Computed values

Q: What does r²SCAN with spin–orbit coupling give for holes in rhombohedral MgCN₂ (R3̄m, rhombohedral)?
A: The largest ratio of power factor to scattering time at 300 K is 15 ×10¹⁰ W/(m K² s), the largest ratio of power factor to scattering time at 600 K is 43 ×10¹⁰ W/(m K² s) and the largest ratio of power factor to scattering time at 900 K is 71 ×10¹⁰ W/(m K² s).

Task: estimate the HSE06 with spin–orbit coupling result for holes in cubic Cu₄Al (P2₁3, cubic).
Answer: largest ratio of power factor to scattering time at 300 K 0.22 ×10¹⁰ W/(m K² s), largest ratio of power factor to scattering time at 600 K 0.35 ×10¹⁰ W/(m K² s) and largest ratio of power factor to scattering time at 900 K 0.59 ×10¹⁰ W/(m K² s)

Q: What does r²SCAN with spin–orbit coupling give for holes in orthorhombic Y₃TaO₇ (C222₁, orthorhombic)?
A: The largest ratio of power factor to scattering time at 300 K is 6.8 ×10¹⁰ W/(m K² s), the largest ratio of power factor to scattering time at 600 K is 18 ×10¹⁰ W/(m K² s) and the largest ratio of power factor to scattering time at 900 K is 23 ×10¹⁰ W/(m K² s).

Q: What does HSE06 with spin–orbit coupling give for electrons in CaZr(BO3)2 (R-3)?
A: The largest ratio of power factor to scattering time at 300 K is 16 ×10¹⁰ W/(m K² s), the largest ratio of power factor to scattering time at 600 K is 28 ×10¹⁰ W/(m K² s) and the largest ratio of power factor to scattering time at 900 K is 29 ×10¹⁰ W/(m K² s).